Computed values

1. Zr3Ir in I-42m: r2SCAN+rVV10 (remark: the magnetic order is undecided) net magnetization 0.05 μB/atom